Simulation summary

InGaZnO4 in the amorphous phase, Ga atom (bonded to 4 O; 3.29 Å from the defect) at interstitial H (charge -1; as H on metal; nearest metals Zn at 1.6 Å, In at 2.1 Å, Zn at 2.8 Å, In at 3.0 Å and Ga at 3.3 Å) / HSE06 on r2SCAN geometries (remark: such values missed their lab check; a learned potential made the glass; usually not the lowest form at this charge) / C_Q(⁷¹Ga): -19.5 MHz
amorphous In-Ga-Zn oxide (In:Ga:Zn = 1:3:2), Ga atom (bonded to 4 O at 1.81 to 1.92 Å), defect-free, quenched sample 7 / r2SCAN meta-GGA (remark: such values missed their lab check; a learned potential made the glass) / C_Q(⁷¹Ga): 19.5 MHz / ηQ: 0.30
Ga2O3 in the amorphous phase, Ga atom (bonded to 5 O at 1.82 to 2.10 Å), defect-free, quenched sample 2 / r2SCAN with semicore states (remark: such values missed their lab check; a learned potential made the glass) / C_Q(⁷¹Ga): 15.1 MHz